{"formula": "methylated amorphous SiO2 (a model of SiOCH), with 2.8 Si-CH3 and 1.4 OH per nm²", "case": "reaction O-H* + butanal → O-(butanal·H)*, 1.45 nm² cell, gas at 10 Pa", "xc": "transition-state theory on optB88-vdW//r2SCAN+rVV10", "remark": "r2SCAN+rVV10 missed its lab check on sticking probabilities; one patch of a glass that a learned potential made; the slab may have a lower form", "Arrhenius activation energy of the reaction from the adsorbed state at 250 °C [eV]": 1.62, "log k (base 10, k in s⁻¹) for the surface reaction from the adsorbed state at 250 °C": -3.4, "log10 of the back-reaction rate constant in s⁻¹ at 250 °C": -0.4, "log10 of the site-normalized forward reaction rate in s⁻¹ at 250 °C, treating the reaction as irreversible": -7.7}